formula; case; theory; remark; axial ⁹¹Zr hyperfine coupling b (A∥ = a + 2b) [MHz]
baddeleyite (ZrO₂); hafnium dopant on a zirconium site neighboring an aluminum dopant on a zirconium site, charge 0, spin 1/2, about C1 symmetry, nucleus: Zr with 7 O at 2.05 to 2.32 Å, 2.32 Å from the atom with the most spin; PBEsol on HSE06 geometries; "a lower, rearranged state exists; the isotropic part lacks core polarization"; 0.42